Computed values

Crystal  Space group  Case  Functional  Result  measured
ordered Hf0.5Zr0.5S3  No. 6  -  HSE06+D3  net magnetization 0.0 μ_B/atom  -
LiCaAl  No. 74  -  r²SCAN, from the optical spectrum  free-carrier plasma energy 4.46 eV  -
NaLaGe2O6  No. 31  -  r²SCAN  mean atomic volume 11 Å³ per atom  -
ScGaSeS2  Pmn21  -  r²SCAN  density 3.80 g/cm^3; formation energy with respect to competing phases 7 meV atom⁻¹; atomisation energy per atom 4.52 eV atom⁻¹  -
Mg3In2B2  P-6m2  -  r²SCAN  formation energy per atom -0.1 eV atom⁻¹  -
Ta2Te3  No. 12  -  r²SCAN, from the optical spectrum  free-carrier plasma energy 1.73 eV  -
SbOBr  No. 4  -  r²SCAN+rVV10  density 5.59 g/cm^3; atomisation energy per atom 3.50 eV atom⁻¹  -
SrNiSi3  No. 107  -  r²SCAN  electrical resistivity of a square nanowire 8 nm wide at 300 K (r2SCAN) 29.3 uOhm cm  -
Tl2CdInTe5  No. 44  -  r²SCAN+rVV10  width of the hyperbolic energy window 0.99 eV; C*ab 9; perceptual lightness L* 59; color coordinate a* 1; CIELAB b* -9; smallest principal plasma frequency ħω_p 0.05 eV  -
RbTlBr3  No. 225  -  r²SCAN+rVV10  conduction-band density of states effective mass 0.59 m0; m*e along the lightest axis 0.21 m0; m*e along the heaviest axis 0.21 m0; splitting between the lowest and next conduction bands at the conduction band minimum 4.33 eV; DOS effective mass md* for holes 3.10 m0; effective hole mass mh* along the direction of smallest mass 0.48 m0  -
Na3BP2  No. 12  -  r²SCAN+rVV10  density 1.81 g/cm^3; formation energy with respect to competing phases 50 meV atom⁻¹; atomisation energy per atom 3.22 eV atom⁻¹  Na3BP2 (monoclinic, P21/c): density = 1.696 g/cm³ (single crystal, X-ray density)
ordered CrSe0.5S0.5  No. 5  -  r²SCAN  maximum eigenvalue of the hole effective-mass tensor 2.31 m0; splitting between the top two valence bands at the VBM 0.23 eV; closest approach in energy of the next band to the lowest conduction band in the vicinity of the CBM 0.41 eV; smallest energy separation to the next band among states near the valence band maximum 0.06 eV  -
K3CuMo2O8  No. 15  compare: mixture  PBEsol  V0 (PBEsol) 16.75 Å³ per atom; E_f (PBEsol) -1.889 eV atom⁻¹  -
Ti2CN  Fd-3m  -  r²SCAN  mean atomic volume 10 Å³ per atom  -
MgSnSb2Br4  No. 156  -  derived from a calculation of effective masses (r²SCAN on HSE06+D3's structure, without spin-orbit coupling)  average in-plane hole effective mass (r2SCAN) 0.30 m0  -
Li5Al6H5  I4/mmm  -  r²SCAN+rVV10  net magnetization 0.0 μ_B/atom  -